DFT results

We ran r2SCAN+D4 on BaSrCd2Bi2H2 in P4mm (superlattice period 1 + 1) (remark: doubtful) and found that its extinction coefficient at 589 nm is 1.310.
When HfTaSi in Pnma is calculated with DFT-PBEsol (remark: doubtful: two programs disagree under PBEsol), the extinction coefficient at 589 nm is 2.662 and the extinction coefficient at 193 nm is 2.020.